First-principles data

| Compound | Space group | System | Method | Remark | Result |
|---|---|---|---|---|---|
| GaP | - | B replacing P | r2SCAN meta-GGA | this charge state isn't settled | Bader charge of the B atom (defect charge 0) -0.69 e |
| wurtzite BeO | P63mc | B on Be's site | r2SCAN meta-GGA | - | Bader charge of the B atom (defect charge +1) 2.42 e; Bader charge of the B atom (defect charge -1) 0.83 e |